When crystalline NbN in contact with amorphous HfO2, with 7 interfacial O atoms per nm² is calculated with DFT (r2SCAN) (remark: a learned potential made the glass), the work function of the parted electrode is 6.741 eV. We ran DFT (r2SCAN) on NiRu in contact with amorphous HfO2 (remark: a learned potential made the glass) and found that its work function of the parted electrode is 4.427 eV and its unrelaxed work of separation is 1.907 J/m².